{"compound": "P on Se's site in free-standing monolayer InSe", "method": "HSE", "q_max (stable charge states) [e]": 1, "lower end of the range of stable charges [e]": -1}
{"compound": "zincblende Ge0.5Si0.5", "space_group": "F-43m, #216", "system": "calcium atom occupying a germanium lattice site", "method": "r2SCAN with HSE06 band edges", "remark": "a further charge may be stable", "highest thermodynamically stable charge state [e]": 0.00, "lowest stable net charge [e]": -2}
{"compound": "CuAu-I Ga0.5Al0.5As", "system": "bismuth atom occupying an aluminum lattice site, ordered alloy", "method": "DD-RSH-CAM", "remark": "a further charge may be stable", "highest thermodynamically stable charge state [e]": 2, "lowest stable net charge [e]": 0.00}
{"compound": "α-beryllium oxide", "system": "yttrium atom occupying a beryllium lattice site", "method": "DD-RSH-CAM", "remark": "the carriers may be the host's own; this method missed its lab check", "highest thermodynamically stable charge state [e]": 1}
{"compound": "romarchite (tin monoxide)", "system": "interstitial ruthenium", "method": "DD-RSH-CAM", "remark": "a lower state may be missing; a charge may not be stable; this method missed its lab check", "highest thermodynamically stable charge state [e]": 2}
{"compound": "rhombohedral barium titanate", "system": "interstitial hydrogen", "method": "DD-RSH-CAM", "remark": "a lower state may be missing; a further charge may be stable; not checked against measurements", "highest thermodynamically stable charge state [e]": 1, "lowest stable net charge [e]": 0.00}
{"compound": "magnesium oxide", "space_group": "Fm-3m, #225", "system": "gallium atom occupying a magnesium lattice site", "method": "DD-RSH-CAM", "remark": "a lower state may be missing; a further charge may be stable; this method missed its lab check", "highest thermodynamically stable charge state [e]": 1, "lowest stable net charge [e]": -1}
{"compound": "disilicon dinitride oxide", "space_group": "Cmc2_1, #36", "system": "antimony atom occupying a silicon lattice site", "method": "r2SCAN with HSE06 band edges", "remark": "a further charge may be stable; this method missed its lab check", "highest thermodynamically stable charge state [e]": 1}
{"compound": "ordered Ge0.25Si0.75", "space_group": "P-4m2, #115", "system": "interstitial carbon, ordered alloy", "method": "DD-RSH-CAM", "remark": "a lower state may be missing; this method missed its lab check", "highest thermodynamically stable charge state [e]": 1}
{"compound": "AlSb", "space_group": "F-43m", "system": "O on Sb's site", "method": "HSE", "remark": "a further charge may be stable; this method missed its lab check", "highest thermodynamically stable charge state [e]": 1, "lowest stable net charge [e]": -1}
{"compound": "wurtzite indium nitride", "space_group": "P6_3mc, #186", "system": "copper atom occupying an indium lattice site", "method": "DD-RSH-CAM", "remark": "a further charge may be stable; this method missed its lab check", "highest thermodynamically stable charge state [e]": 2, "lowest stable net charge [e]": 0.00}
{"compound": "B-niobium pentoxide", "system": "indium atom occupying a niobium lattice site", "method": "r2SCAN with HSE06 band edges", "remark": "a further charge may be stable", "highest thermodynamically stable charge state [e]": 0.00, "lowest stable net charge [e]": -2}
{"compound": "zinc-blende InP", "space_group": "F-43m", "system": "Na on In's site", "method": "DD-RSH-CAM", "remark": "a further charge may be stable", "highest thermodynamically stable charge state [e]": 0.00, "lowest stable net charge [e]": -2}
{"compound": "S-site C in free-standing GaS single layer", "method": "dielectric-dependent range-separated hybrid r2SCAN", "q_max (stable charge states) [e]": 1, "lower end of the range of stable charges [e]": -1}
{"compound": "Ge_W defect in a free-standing 2H-WS2 monolayer", "method": "dielectric-dependent range-separated hybrid r2SCAN", "q_max (stable charge states) [e]": 1, "lower end of the range of stable charges [e]": -2}
{"compound": "ZrO2", "space_group": "Pca21", "system": "interstitial Mg", "method": "DD-RSH-CAM", "remark": "the carriers may be the host's own; a lower state may be missing; a further charge may be stable; this method missed its lab check", "highest thermodynamically stable charge state [e]": 2, "lowest stable net charge [e]": 0.00}